Compound; System; Functional; Remark; Bader charge of the La atom [e]; Total Bader charge of the ligands [e]; Distance the La atom is displaced outwards [Å]; Shortest bond distance from the La atom to the surface [Å]; Remaining surface coordination of the La atom, ligands excluded
LaCl3(10-10); top La atom (originally bonded to 8 Cl) carrying 3 OCH3 (the surface has 3 Cl fewer), 1.96 nm² cell; r2SCAN+rVV10; a state may be metastable; 2.18; -2.10; -0.10; 2.88; 5